{"compound": "Co1 Mn1 Si2(001) surface", "space_group": "P21", "system": "no spin", "method": "DFT-PBEsol", "surface energy [J/m²]": 2.4}
{"compound": "Cr1 Ge1 O6 Sb1(110) surface", "space_group": "P-421m", "method": "r²SCAN+U", "surface energy [J/m²]": 1.2}
{"compound": "ordered Mg0.5Zn0.5S(112) surface", "space_group": "P-4m2", "method": "r²SCAN+rVV10", "surface energy [J/m²]": 0.7}
{"compound": "alpha-cadmium chromate(111) surface", "system": "no spin", "method": "DFT-r2SCAN", "surface energy [J/m²]": 0.6}
{"compound": "B2 iron rhodium(210) surface", "space_group": "Pm-3m", "method": "DFT-r2SCAN", "surface energy [J/m²]": 2.4}
{"compound": "Ag1 Ga2 Tb1(101) surface", "space_group": "Pnma", "method": "DFT-r2SCAN", "surface energy [J/m²]": 1.2}
{"compound": "CdSnSb2", "space_group": "I-42d", "system": "(211) surface", "method": "DFT-r2SCAN", "surface energy [J/m²]": 0.5}
{"compound": "Ba1 P8(110) surface", "space_group": "P-1", "method": "DFT-r2SCAN", "remark": "may be polar", "surface energy [J/m²]": 0.6}
{"compound": "LiCaH", "space_group": "P4/nmm", "system": "(110) surface", "method": "DFT-r2SCAN", "surface energy [J/m²]": 0.6}
{"compound": "MnTiO3", "space_group": "R3c", "system": "(10-14) surface", "method": "r²SCAN+U", "remark": "may be polar", "surface energy [J/m²]": 1.7}
{"compound": "B4 Mn2 Mo1(110) surface", "space_group": "Immm", "method": "DFT-r2SCAN", "surface energy [J/m²]": 2.1}
{"compound": "Fe6 Zn1(01-12) surface", "space_group": "R-3m", "method": "DFT-r2SCAN", "surface energy [J/m²]": 2.3}
{"compound": "Co6 Ge1 Mn5(01-13) surface", "space_group": "P-3m1", "method": "DFT-r2SCAN", "surface energy [J/m²]": 2.4}
{"compound": "Ga1 O1 Ti3(130) surface", "space_group": "Cmcm", "method": "DFT-r2SCAN", "surface energy [J/m²]": 1.7}
{"compound": "WTc2Si", "space_group": "Fm-3m", "system": "(221) surface", "method": "DFT-r2SCAN", "surface energy [J/m²]": 3.0}
{"compound": "Li1 O1 Rb1(001) surface", "space_group": "Pnma", "method": "DFT-r2SCAN", "surface energy [J/m²]": 0.3}
{"compound": "gamma′-trinickel aluminide(100) surface", "space_group": "Pm-3m", "method": "DFT-r2SCAN", "surface energy [J/m²]": 2.5}
{"compound": "Zn2Fe2OTe3", "space_group": "P-4m2", "system": "(001) surface", "method": "DFT-r2SCAN", "surface energy [J/m²]": 0.6}
{"compound": "cubic hafnium pyrovanadate(100) surface", "space_group": "Pa-3", "method": "r²SCAN+U", "surface energy [J/m²]": 0.6}
{"compound": "Al1 P1 Rb1(10-11) surface", "space_group": "P-3m1", "method": "DFT-r2SCAN", "surface energy [J/m²]": 0.1}
{"compound": "S5 Sn4(110) surface", "space_group": "I4/m", "method": "DFT-r2SCAN", "surface energy [J/m²]": 0.1}
{"compound": "Al3 Ir1 Zr2(02-21) surface", "space_group": "R-3m", "method": "DFT-r2SCAN", "surface energy [J/m²]": 1.9}
{"compound": "Mg3VO4", "space_group": "P2/c", "system": "(121) surface", "method": "r²SCAN+U", "surface energy [J/m²]": 1.2}
{"compound": "Ga1 Hf4 N2(20-21) surface", "space_group": "P63/mmc", "method": "DFT-r2SCAN", "surface energy [J/m²]": 1.9}
{"compound": "Rh7Pt2", "space_group": "P-31m", "system": "(10-10) surface", "method": "DFT-r2SCAN", "surface energy [J/m²]": 2.5}
{"compound": "Co3 Ga1 Nb2(20-23) surface", "space_group": "P63/mmc", "method": "DFT-r2SCAN", "surface energy [J/m²]": 2.6}
{"compound": "Ca1 P2 Pd3(11-2) surface", "space_group": "C2/m", "method": "DFT-r2SCAN", "surface energy [J/m²]": 1.0}
{"compound": "F16 Mn7(10-11) surface", "space_group": "R-3", "method": "r²SCAN+U", "surface energy [J/m²]": 0.5}
{"compound": "In1 S3 Sc1(100) surface", "space_group": "Fddd", "method": "DFT-r2SCAN", "surface energy [J/m²]": 0.4}
{"compound": "Li2Pd", "space_group": "P6/mmm", "system": "(20-21) surface", "method": "DFT-r2SCAN", "surface energy [J/m²]": 0.8}
{"compound": "Ba(BrO3)2·H2O(20-1) surface", "space_group": "C2/c", "method": "DFT-r2SCAN", "surface energy [J/m²]": 0.2}
{"compound": "Hf1 N2 Zn1(11-20) surface", "space_group": "P3m1", "method": "DFT-r2SCAN", "surface energy [J/m²]": 1.7}